First-principles data

Compound; Space group; Functional; Remark; Incompressibility [GPa]
L12 Fe3Ge; -; PET-OMat-S (machine-learned potential); -; 148
Cd5S3Te2; R3m, rhombohedral; DFT (PBEsol); -; 50
CoNiCu6; P3m1; SevenNet-l3i5 (machine-learned potential); -; 167
Zr5ScFe4Cu2; I4/mmm, tetragonal; SevenNet-0 (machine-learned potential); -; 136
SrPtWO6; P312, trigonal; PET-OMAD-S (machine-learned potential); -; 103
CaIr2GaSi; P4/nmm; DFT (PBEsol); -; 157
W3PN2; R32; DFT (PBEsol); -; 273
ZrSe2 (zirconium(IV) selenide); Fd-3m, cubic; PET-OMAD-S (machine-learned potential); -; 38
Lu5ScHf2N8; Immm, orthorhombic; PET-OMat-S (machine-learned potential); -; 201
NiPd3Au3In2; Cm; DFT (PBEsol); -; 165
LaYAgCu; F-43m, cubic; PET-OMAD-S (machine-learned potential); -; 64
Be2Ge2PSbAs2; C2, monoclinic; r2SCAN meta-GGA; -; 74
BaNb2O6 (barium metaniobate); Pbam, orthorhombic; DFT (PBEsol); -; 126
Y5AgIn4; P4/mmm, tetragonal; PET-MAD-S 1.6 (machine-learned potential); -; 58
W4Co8Ni3Pt; I4/mmm, tetragonal; MACE-MPA-0 (machine-learned potential); -; 263
PdAuIn2; P4/mmm; PET-OMAD-S (machine-learned potential); -; 106
Co8InGaAl6; Fmmm, orthorhombic; PET-OMat-S (machine-learned potential); -; 168
Cu7Au; P-6m2; PET-MAD-S 1.6 (machine-learned potential); -; 136
In5Ga3Se5S3; Cm, monoclinic; PET-OMat-S+D3(BJ) (machine-learned potential); -; 29
NbV2Cr21; C2/m, monoclinic; DFT (PBEsol); -; 267
HgAsP; R3m; r2SCAN meta-GGA; -; 25
WMoSSe3; P21/m; MACE-MPA-0+D3(BJ) (machine-learned potential); -; 58
CsSrSb; P4/nmm; DFT (PBEsol); -; 16
Ba4GaTaO8; Cmmm, orthorhombic; DFT (PBEsol); -; 110
HfZrIrW3; R3m; MACE-MPA-0 (machine-learned potential); -; 244
Sb3TeSe; P2/m, monoclinic; PET-MAD-S 1.6 (machine-learned potential); doubtful: it relaxed to a cell whose proportions differ from the given one's by over 8%; 43
GeSiS3; P21/c, monoclinic; rVV10; -; 24
NiCu2Al; I4/mmm, tetragonal; HSE06 hybrid DFT; -; 148
CaLaPd4Ga2; P-6m2, hexagonal; PET-OMAD-S (machine-learned potential); -; 74
Zn4Si3GeO12; R3; rigid-ion Morse (force field); -; 221
AgSbF4; P4/mmm, tetragonal; DFT (PBEsol); -; 83
Ba2Sr2Se3Te; I4/mmm; DFT (PBEsol); -; 40